{"compound": "MnNiO₃", "space_group": "R3c", "method": "r2SCAN", "site magnetic moment (max.) [Bohr magnetons]": 2.44, "saturation magnetic polarisation Js [T]": 0.25, "energy gain of the FM state over the most stable alternative spin configuration [meV per magnetic atom]": -69, "experiment": "MnNiO3 (R-3): ordered moment = 2.2 μB (for Mn, neutron diffraction); MnNiO3 (ilmenite, R-3): saturation magnetisation = 0.126 T (298 K)"}
{"compound": "LiVBr3", "space_group": "R32", "method": "r²SCAN+rVV10", "site magnetic moment (max.) [Bohr magnetons]": 2.53, "saturation magnetic polarisation Js [T]": 0.00, "energy gain of the FM state over the most stable alternative spin configuration [meV per magnetic atom]": -86.4}
{"compound": "VSO4", "space_group": "Cmcm", "method": "r²SCAN+U", "site magnetic moment (max.) [Bohr magnetons]": 2.27, "saturation magnetic polarisation Js [T]": 0.00, "energy gain of the FM state over the most stable alternative spin configuration [meV per magnetic atom]": -31}
{"compound": "NiO₆Sr₂U", "space_group": "R3̄", "method": "r²SCAN+U", "site magnetic moment (max.) [Bohr magnetons]": 1.69, "saturation magnetic polarisation Js [T]": 0.00, "energy gain of the FM state over the most stable alternative spin configuration [meV per magnetic atom]": -1}
{"compound": "Mn7O6Cl2", "space_group": "P2", "method": "r²SCAN+U", "site magnetic moment (max.) [Bohr magnetons]": 4.00, "saturation magnetic polarisation Js [T]": 0.25, "energy gain of the FM state over the most stable alternative spin configuration [meV per magnetic atom]": -148}
{"compound": "FeGe₂HfRu₄", "space_group": "P4/mmm", "method": "r²SCAN+rVV10", "site magnetic moment (max.) [Bohr magnetons]": 3.26, "saturation magnetic polarisation Js [T]": 0.43, "abs(P(EF)) [%]": 71, "energy gain of the FM state over the most stable alternative spin configuration [meV per magnetic atom]": 80}
{"compound": "CuF₄Rb", "space_group": "Cmcm", "method": "r²SCAN+rVV10", "site magnetic moment (max.) [Bohr magnetons]": 1.09, "saturation magnetic polarisation Js [T]": 0.00, "energy gain of the FM state over the most stable alternative spin configuration [meV per magnetic atom]": -187}
{"compound": "CoFeF6", "space_group": "P21", "method": "r²SCAN+U", "site magnetic moment (max.) [Bohr magnetons]": 4.05, "saturation magnetic polarisation Js [T]": 0.00, "energy gain of the FM state over the most stable alternative spin configuration [meV per magnetic atom]": -107.1}
{"compound": "AsMnZn", "space_group": "P2₁/m", "method": "r2SCAN", "site magnetic moment (max.) [Bohr magnetons]": 3.51, "saturation magnetic polarisation Js [T]": 0.00, "abs(P(EF)) [%]": 0.0, "energy gain of the FM state over the most stable alternative spin configuration [meV per magnetic atom]": -48}
{"compound": "Ti2O3", "space_group": "C2/m", "method": "r2SCAN", "remark": "the magnetic order is undecided", "site magnetic moment (max.) [Bohr magnetons]": 0.33, "saturation magnetic polarisation Js [T]": 0.15, "abs(P(EF)) [%]": 1, "energy gain of the FM state over the most stable alternative spin configuration [meV per magnetic atom]": 2}
{"compound": "MnIrO3", "space_group": "R-3", "method": "r²SCAN+U", "site magnetic moment (max.) [Bohr magnetons]": 3.95, "saturation magnetic polarisation Js [T]": 0.84, "energy gain of the FM state over the most stable alternative spin configuration [meV per magnetic atom]": 48}
{"compound": "O₃ReSr", "space_group": "Pm3̄m", "method": "r2SCAN", "site magnetic moment (max.) [Bohr magnetons]": 1.17, "saturation magnetic polarisation Js [T]": 0.00, "energy gain of the FM state over the most stable alternative spin configuration [meV per magnetic atom]": -423}
{"compound": "SrMnCl4", "space_group": "P2/c", "method": "r²SCAN+U", "site magnetic moment (max.) [Bohr magnetons]": 4.46, "saturation magnetic polarisation Js [T]": 0.00, "energy gain of the FM state over the most stable alternative spin configuration [meV per magnetic atom]": -2}
{"compound": "TaCoAs", "space_group": "Pnma", "method": "r2SCAN", "site magnetic moment (max.) [Bohr magnetons]": 0.80, "saturation magnetic polarisation Js [T]": 0.22, "abs(P(EF)) [%]": 6}
{"compound": "Lu₂MnS₄", "space_group": "Fd3̄m", "method": "r2SCAN", "site magnetic moment (max.) [Bohr magnetons]": 4.28, "saturation magnetic polarisation Js [T]": 0.00, "energy gain of the FM state over the most stable alternative spin configuration [meV per magnetic atom]": -5}
{"compound": "LiNi₃", "space_group": "Pm3̄m", "method": "r2SCAN", "site magnetic moment (max.) [Bohr magnetons]": 0.62, "saturation magnetic polarisation Js [T]": 0.45, "abs(P(EF)) [%]": 63, "energy gain of the FM state over the most stable alternative spin configuration [meV per magnetic atom]": 51}